Ca₂NbMoO₆ [No. 14] was studied in r²SCAN, where its crystal density equals 5.00 g/cc, its decomposition energy ΔEd (compound minus competing phases) equals 26 meV/atom and its cohesive energy equals 6.23 eV atom⁻¹.
zincblende AgI was studied in r²SCAN, where its crystal density equals 5.48 g/cc, its decomposition energy ΔEd (compound minus competing phases) equals -81 meV/atom and its cohesive energy equals 2.37 eV atom⁻¹. Measurements on it find a density of 5.683 g/cm³ (miersite (α), 303 K). Measurements on AgI (phase not stated) find a cohesive energy of 453.23 kJ/mol (enthalpy of atomisation at 298 K).